First-principles data

r2SCAN+rVV10 gives the reaction Si-N + H2 → Si-H + H-N of one molecule with one Si-N bond in hydrogenated amorphous silicon carbonitride (SiCN:H) with 39% H (modelled as Si36N22C28H54) (at one 1.77 Å bond picked as typical, with the attacked Si bonded to 1 N and 3 C, and the leaving N to 3 Si at angles of 113° and 119° to the bond, before the molecule comes) (remark: the glass is a bond-switching model) a Bader charge on the attacked Si atom of 2.87 e and a q_Bader(leaving N) of -2.33 e.

r2SCAN+rVV10 predicts that the reaction Si-Si + HCl → Si-Cl + H-Si of one molecule with one Si-Si bond in non-crystalline SiC hydrogenated to 42 at.% H (cell formula Si40C44H60) (at one 2.4 Å bond picked as typical, with the attacked Si bonded to 1 H, 1 C and 2 Si, and the leaving Si to 3 C and 1 Si at angles of 89°, 111° and 119° to the bond, with the molecule beside it, before it reacts) (remark: the glass is a bond-switching model) has a Bader charge on the attacked Si atom of 1.10 e, a q_Bader(leaving Si) of 2.21 e, a QTAIM charge of the molecule's Cl atom of -0.44 e and a Bader effective charge of the H atom that undergoes transfer of 0.35 e.

r2SCAN+rVV10 gives the reaction Si-CH3 + HBr → Si-Br + CH4 of one molecule with one Si-CH3 bond in methyl-terminated OSG (SiCOH) with Me/Si ≈ 0.67 (Si27C18O45H54 cell) (at one 1.85 Å bond picked as typical, with the attacked Si bonded to 3 O and 1 C, and the leaving C to 3 H and 1 Si at angles of 108°, 112° and 113° to the bond, before the molecule comes) (remark: the glass is a bond-switching model) a Bader charge on the attacked Si atom of 3.15 e and a q_Bader(leaving C) of -0.79 e.